Computed values

PBEsol run on HfZrN2O in I4mm finished: energy of formation = -2.2 eV/atom
HSE06 run on RuCoNiAl3 in P4mm, (001)-plane biaxial strain: +2% finished: calculated band gap = 0.0 eV